Q: What does DFT-LDA give for substitutional Pb on the Mo site in Al2Mo3Ti3 (space group R32) (on 1 of 12 sublattice sites)?
A: The density of states within about 0.4 eV of the Fermi level is 1.000 states/eV per atom.

Task: estimate the r²SCAN+SOC result for a neutral Pd antisite on the Sc site in Pd2PtSc (space group P4/mmm) (32-atom supercell).
Answer: density of states within about 0.4 eV of the Fermi level 0.762 states/eV per atom

Task: estimate the HSEsol result for SrLa4 (space group I4/mmm).
Answer: density of states within about 0.4 eV of the Fermi level 1.198 states/eV per atom

Task: estimate the WC result for GeNb2Ni2Si (space group P4mm).
Answer: density of states within about 0.4 eV of the Fermi level 0.708 states/eV per atom

Q: What does hybrid DFT (HSE06) give for a neutral vanadium vacancy (next to 4 Mo, 4 Rh and 6 V) in Mo2RhV3 (space group P4/mmm) (24-atom supercell)?
A: The density of states within about 0.4 eV of the Fermi level is 0.578 states/eV per atom.

Q: What does r²SCAN+rVV10 give for Ba3CrO9Ta2 (space group P-3m1)?
A: The density of states within about 0.4 eV of the Fermi level is 0.136 states/eV per atom, the spin polarisation near the Fermi level is -70.00 % and the largest spin moment on one atom is 2.306 μB.

Task: estimate the SG4 result for a neutral Zr vacancy (next to 3 Mg and 9 Zr) in Mg3Zr4 (space group P63/m) (28-atom supercell).
Answer: density of states within about 0.4 eV of the Fermi level 0.948 states/eV per atom

Q: What does r²SCAN+rVV10 give for substitutional Ag on the Ni site (next to 4 Ni and 8 Pt) in NiPt (space group C2/m) (on 1 of 16 sublattice sites)?
A: The density of states within about 0.4 eV of the Fermi level is 0.988 states/eV per atom, the spin polarisation near the Fermi level is -50.73 %, the net spin moment of the cell is 17.87 μB and the largest spin moment on one atom is 1.000 μB.

Q: What does N12 give for a neutral Ni vacancy (site 1 of 2) in CuGeNi6 (space group P-6m2) (24-atom supercell)?
A: The density of states within about 0.4 eV of the Fermi level is 1.302 states/eV per atom, the spin polarisation near the Fermi level is -16.81 %, the net spin moment of the cell is 2.872 μB and the largest spin moment on one atom is 0.216 μB.

Q: What does DFT (PBEsol) give for substitutional vanadium on the Sn site in a sheet of S6Sn2Ti (V doping level: 12.5%) (remark: doubtful: the moment doesn't fit the electron count, so bands are partly filled on this k-mesh)?
A: The density of states within about 0.4 eV of the Fermi level is 0.265 states/eV per atom, the spin polarisation near the Fermi level is 21.79 %, the net spin moment of the cell is 0.712 μB and the largest spin moment on one atom is 0.523 μB.

Q: What does DFT (r2SCAN) give for a neutral Al antisite on the Au site in Al6AuGe4La2 (space group R-3m) (52-atom supercell)?
A: The density of states within about 0.4 eV of the Fermi level is 0.304 states/eV per atom.

Q: What does DFT (r2SCAN) give for CoIrSc2 (space group Fm-3m)?
A: The density of states within about 0.4 eV of the Fermi level is 0.385 states/eV per atom, the spin polarisation near the Fermi level is -7.42 % and the largest spin moment on one atom is 1.275 μB.

Task: estimate the PBEsol+SOC result for CrB-type BMn.
Answer: density of states within about 0.4 eV of the Fermi level 0.622 states/eV per atom, largest spin moment on one atom 1.830 μB and largest orbital moment on one atom, in size 0.018 μB

Q: What does r²SCAN+D3(BJ) give for substitutional Li on the Sn site in Nb2S8SnTi (space group C2) (on 1 of 4 sublattice sites)?
A: The density of states within about 0.4 eV of the Fermi level is 0.301 states/eV per atom.

Task: estimate the DFT-LDA result for a neutral Cu vacancy (7-fold site) in CaCu6Sb4 (space group P3) (33-atom supercell).
Answer: density of states within about 0.4 eV of the Fermi level 0.372 states/eV per atom

Task: estimate the BEEF-vdW result for a neutral Fe antisite on the Nb site (next to 4 Fe and 4 Mn) in FeMn3Nb4 (space group Pmmm) (32-atom supercell).
Answer: density of states within about 0.4 eV of the Fermi level 0.643 states/eV per atom, spin polarisation near the Fermi level 14.55 %, net spin moment of the cell 6.467 μB and largest spin moment on one atom 2.796 μB

Q: What does hybrid DFT (HSE06) give for La3YSb4 (space group Cmmm)?
A: The density of states within about 0.4 eV of the Fermi level is 0.091 states/eV per atom.

Q: What does r²SCAN+SOC give for IrGe2 (space group Fm-3m)?
A: The density of states within about 0.4 eV of the Fermi level is 0.415 states/eV per atom.

Task: estimate the DFT (r2SCAN) result for Mn substituting for Cu (next to 8 Cu and 4 Ni) in NiCu3 (space group P4/mmm) (1 in 24).
Answer: density of states within about 0.4 eV of the Fermi level 0.634 states/eV per atom, spin polarisation near the Fermi level -22.01 %, net spin moment of the cell 5.636 μB and largest spin moment on one atom 3.763 μB

Task: estimate the MS-PBEl result for a neutral Sn-on-Pd antisite (site 1 of 3) in Pd5Sn (space group Cmmm) (36-atom cell).
Answer: density of states within about 0.4 eV of the Fermi level 0.638 states/eV per atom

Q: What does DFT (PBEsol) give for substitutional Bi on the Ti site in MoSi2-type PdTi2 (space group I4/mmm) (Bi doping level: 25%)?
A: The density of states within about 0.4 eV of the Fermi level is 0.978 states/eV per atom.

Task: estimate the AM05 result for a neutral interstitial B atom in Mn3TaV2 (space group P4/mmm) (24-atom supercell).
Answer: density of states within about 0.4 eV of the Fermi level 0.628 states/eV per atom

Task: estimate the hybrid DFT (HSE06) result for As2Cu5SbSe8 (space group P1) (two solute atoms far from each other).
Answer: density of states within about 0.4 eV of the Fermi level 0.330 states/eV per atom

Q: What does rMS-RPBEl give for Pt substituting for Pd (next to 10 Pd and 2 Te) in Pd7Te (space group Fm-3m) (3.57% Pt)?
A: The density of states within about 0.4 eV of the Fermi level is 1.206 states/eV per atom.